Q: What does r²SCAN+rVV10 give for tetragonal HfO2 in P42/nmc with Al at 6.25% and Y at 6.25% of the cation sites and O vacancies at 3.12% of the O sites for charge neutrality (fully relaxed, single Hf28Al2Y2O62 SQS) (remark: this method missed its lab check; the polar phase is strongly distorted; the tetragonal cell is distorted, and is tetragonal only on average)?
A: The energy referenced to the polar Pca21 structure is -42.0 meV per formula unit.

Q: What does HSE06 on r²SCAN+rVV10 geometries give for monoclinic (P21/c) HfO2 with Ba on 9.38% of the cation sites and compensating vacancies on 4.69% of the O sites (stress-free, one quasi-random Hf29Ba3O61 cell) (remark: not checked against measurements; a more distorted form of the stress-free polar phase is lower)?
A: The energy referenced to the polar Pca21 structure is -68.2 meV per formula unit.